{"formula": "HfZrTaTe6", "sg": "P3m1", "xc": "r2SCAN+D3(BJ)", "heat of formation [eV per atom]": -0.8}
{"formula": "InTe2", "sg": "Cmcm", "xc": "r2SCAN+D3(BJ)", "remark": "doubtful: it relaxed to a cell whose proportions differ from the given one's by over 8%", "heat of formation [eV per atom]": -0.3}
{"formula": "CdPb4S5", "sg": "I4/mmm", "xc": "r²SCAN", "heat of formation [eV per atom]": -0.7}
{"formula": "Zn3Sn5", "sg": "Pmmm", "xc": "LDA", "heat of formation [eV per atom]": 0.2}
{"formula": "SnGeAs2", "sg": "I-42d", "xc": "r²SCAN", "remark": "doubtful: it relaxed to a cell whose proportions differ from the given one's by over 8%", "heat of formation [eV per atom]": 0.2}
{"formula": "niobium diselenide (NbSe2)", "sg": "P6_3mc", "xc": "vdW-DF2", "heat of formation [eV per atom]": -0.8}
{"formula": "Pb6Se5Te", "sg": "P-3m1", "xc": "HSE06", "remark": "doubtful: it includes the strain energy of another functional's geometry", "heat of formation [eV per atom]": -0.6}
{"formula": "Zr3TiAs4", "sg": "P3m1", "xc": "OFR2", "remark": "doubtful: it includes the strain energy of another functional's geometry", "heat of formation [eV per atom]": -1.2}
{"formula": "Hf4ZrS8Te2", "sg": "P3m1", "xc": "HSE06", "remark": "doubtful: it includes the strain energy of another functional's geometry", "heat of formation [eV per atom]": -1.6}
{"formula": "HfZrSi4C6", "sg": "Cm", "xc": "r²SCAN", "heat of formation [eV per atom]": -0.2}
{"formula": "CaPbSn2O6", "sg": "P4/mmm", "xc": "r²SCAN", "heat of formation [eV per atom]": -2.0}
{"formula": "LaCrRh6", "sg": "P4/mmm", "xc": "SCAN", "remark": "doubtful: it includes the strain energy of another functional's geometry", "heat of formation [eV per atom]": -0.2}
{"formula": "CaLaFe4Ge4", "sg": "P4/mmm", "xc": "PBEsol", "heat of formation [eV per atom]": -0.4}
{"formula": "Zr2NiBiP", "sg": "P63/mmc", "xc": "BLYP", "remark": "doubtful: it includes the strain energy of another functional's geometry", "heat of formation [eV per atom]": -0.6}
{"formula": "CaMg5GaSn", "sg": "C2/c", "xc": "optB86b-vdW", "remark": "doubtful: it includes the strain energy of another functional's geometry", "heat of formation [eV per atom]": -0.2}
{"formula": "PtCuPTe2", "sg": "Cmc2_1", "xc": "r2SCAN-L", "heat of formation [eV per atom]": -0.2}
{"formula": "KFeS3", "sg": "R-3m", "xc": "PBEsol", "heat of formation [eV per atom]": -0.6}
{"formula": "Co2Sn3Pb", "sg": "Pn-3m", "xc": "LDA", "remark": "doubtful: it includes the strain energy of another functional's geometry", "heat of formation [eV per atom]": 0.0}
{"formula": "HgCd3S3Te", "sg": "R3m", "xc": "SOGGA", "heat of formation [eV per atom]": -0.4}
{"formula": "UAs2O6", "sg": "P-3m1", "xc": "HSE06", "remark": "doubtful: it includes the strain energy of another functional's geometry", "heat of formation [eV per atom]": -1.7}
{"formula": "Hf2Zr2Se7Te", "sg": "Cm", "xc": "rVV10", "heat of formation [eV per atom]": -1.2}
{"formula": "In6GaAlN8", "sg": "P3m1", "xc": "PET-OMat-S (machine-learned potential)", "heat of formation [eV per atom]": -0.2}
{"formula": "Al2VCr2N5", "sg": "R3m", "xc": "PBEsol", "remark": "doubtful", "heat of formation [eV per atom]": -1.0}
{"formula": "FeCoPt4Ni4", "sg": "P4mm", "xc": "r²SCAN", "heat of formation [eV per atom]": -0.1}